With r2SCAN, we obtain for Pb3CdTe4 in #74 (ε_biax = -1.6% in the (100) plane) a cell volume per atom of 32.4 Å³ per atom.
Calculations on HfZrTi2Si4 in #6 (ε_biax = -0.5% in the (001) plane) with PET-OMat-S (machine-learned potential) yield a cell volume per atom of 16.2 Å³ per atom.
Calculations on In2Ag4Cl5Br in #156 (ε_biax = +2% in the (10-10) plane) with SevenNet-0 (machine-learned potential) yield a cell volume per atom of 32.5 Å³ per atom.
Calculations on TbAg2Ga in Fm-3m (-0.8% uniaxial strain along [001]) with PET-OMat-S (machine-learned potential) yield a cell volume per atom of 20.0 Å³ per atom.
Calculations on Co5Pd3 in Pm (+1% biaxial strain in the (100) plane) with SevenNet-l3i5 (machine-learned potential) yield a cell volume per atom of 12.9 Å³ per atom.
Calculations on NaBiTi2O6 in #99 with r2SCAN (remark: doubtful: it relaxed to a cell whose proportions differ from the given one's by over 8%) yield a cell volume per atom of 12.4 Å³ per atom.
Calculations on Ba2BiTaO6 in R-3 with PBEsol yield a cell volume per atom of 15.5 Å³ per atom.
Calculations on In2GaAlO6 in #187 (ε_biax = +2% in the (11-20) plane) with LDA yield a cell volume per atom of 11.3 Å³ per atom.
With PBEsol, we obtain for Ta2NbW2C5 in #166 (ε_biax = -3% in the (0001) plane) a cell volume per atom of 10.3 Å³ per atom.
Calculations on TaVO4 in Cmmm with PBEsol yield a cell volume per atom of 10.9 Å³ per atom.
Calculations on InGa3Al2Sb6 in #156 with MACE-MPA-0 (machine-learned potential) yield a cell volume per atom of 30.8 Å³ per atom.
Calculations on Ni4SeTe3 in #187 with AM05 yield a cell volume per atom of 17.3 Å³ per atom.
Calculations on GaAlBSb3 in #156 with PBE yield a cell volume per atom of 26.1 Å³ per atom.
With r2SCAN, we obtain for TiReGe in #189 (+2% uniaxial deformation along [11-20]) a cell volume per atom of 15.1 Å³ per atom.
With PBE, we obtain for cubic perovskite CsCdF3 in Pm-3m a cell volume per atom of 18.9 Å³ per atom.
Calculations on As2Sb2S3Se3 in #160 (at a pressure of 1 GPa) with optB88-vdW yield a cell volume per atom of 23.9 Å³ per atom.